First-principles data

crystal & symmetry & case & theory & remark & result \\
\hline
ordered Sn$_{0.75}$Si$_{0.25}$O$_2$ & R$\bar{3}$ & biaxially strained by +1% in the (0001) plane & PBEsol & doubtful & m$_h$* (harmonic average over directions) 2.056 m_e \\
ordered Ge$_{0.5}$Sn$_{0.5}$SSe & - & 2D sheet, uniaxial strain of +2.4% parallel to the shortest primitive vector & PBEsol & - & m$_h$* (harmonic average over directions) 0.425 m_e; strain energy 4.164 meV/atom; uniaxial membrane stress (negative in compression) 1.504 N/m \\
perovskite CsCdF3 & - & - & PBE & doubtful & m$_h$* (harmonic average over directions) 1.186 m_e \\
ordered Cd$_{0.5}$Zn$_{0.5}$S$_{0.5}$Se$_{0.5}$ & P3m1 & (11$\bar{2}$0) biaxial strain, ε$_∥$ = +3%, ε$_⊥$ = 0 & PBE & - & m$_h$* (harmonic average over directions) 0.257 m_e; strain energy 16.82 meV/atom; mean in-plane stress σ$_∥$ (positive = tensile) 3.367 GPa \\
KO$_4$I & F$\bar{4}$3m & - & PBE+D3 & doubtful & m$_h$* (harmonic average over directions) 2.597 m_e \\
ordered Ga$_{0.25}$Al$_{0.75}$N & Cm & - & r2SCAN & - & m$_h$* (harmonic average over directions) 0.656 m_e \\
ordered In$_{0.4}$Al$_{0.6}$P$_{0.8}$As$_{0.2}$ & R3m & - & revTPSS & - & m$_h$* (harmonic average over directions) 0.273 m_e \\
HfNiSi & F-43m & - & PBEsol & - & m$_h$* (harmonic average over directions) 0.711 m_e; Hill-averaged shear modulus G$_H$ 94.04 GPa; isotropic Young's modulus in the Voigt–Reuss–Hill (VRH) scheme 237.7 GPa; elastic constant C$_{11}$ 294.1 GPa; elastic constant C$_{12}$ 104.8 GPa \\
ordered W$_{0.25}$Mo$_{0.75}$Se$_{0.5}$Te$_{1.5}$ & Imm2 & shear strain of +2.25% between the [001] and [100] directions & rVV10 & doubtful & m$_h$* (harmonic average over directions) 1.335 m_e \\
BeZnSe$_2$ & I$\bar{4}$2d & - & PBE & - & m$_h$* (harmonic average over directions) 0.331 m_e \\
TiSiC$_2$ & R3m & - & TPSS & - & m$_h$* (harmonic average over directions) 1.413 m_e \\
ZrSi7C8 & P3m1 & - & PBE & - & m$_h$* (harmonic average over directions) 1.068 m_e \\
SiGe & Cm & +2.4% uniaxial strain along [010], other dimensions held & LDA & - & m$_h$* (harmonic average over directions) 0.148 m_e \\
wolframite InNbO$_4$ & - & shear strain of +3.6% between the [001] and [010] directions & PBE & doubtful & m$_h$* (harmonic average over directions) 2.093 m_e \\
ordered Hf$_{0.5}$Zr$_{0.5}$SiO$_4$ & I$\bar{4}$ & uniaxially strained by +2% along [001], zero transverse strain & PBE & - & m$_h$* (harmonic average over directions) 1.547 m_e \\
ordered WSe$_{1.5}$S$_{0.5}$ & - & 2D sheet, isotropic in-plane strain of +2.4% & PBEsol & - & m$_h$* (harmonic average over directions) 2.126 m_e \\